Crystal & Case & Method & Remark & Result \\
\hline
Ge(100)-(2×1), with one OH and one H on each dimer, and every OH on the same side of the row & surface O atom (bonded to Ge, and to B of the adsorbate; level with the adsorbate-free surface's top heavy atom) beside the adsorbed product of the step O-H* + BCl3 → O-BCl2* + HCl, coverage 0.78 per nm² & r2SCAN+rVV10 & the product may have lower forms & bond length d(O-Ge) 1.84 Å; O–B(ads) bond length 1.32 Å \\
OH-terminated α-cristobalite SiO2(101) bearing 4.9 single Si–OH groups per square nanometer & O atom (in Cl3GeH2HfO3; bonded to Ge and Hf) of the adsorbed product of the step Ge-O-H* + HfCl4 → Ge-O-HfCl3* + HCl (earlier: GeCl4 binds at O-H and loses Cl as HCl, then H2O replaces the grafted group's Cl with OH, releasing HCl (three times)), areal coverage of 0.61 per square nanometer & r2SCAN+rVV10 & the product may have lower forms & bond length d(O-Ge) 1.74 Å; bond length d(O-Hf) 1.92 Å; height relative to the topmost heavy atom of the surface before adsorption 2.2 Å \\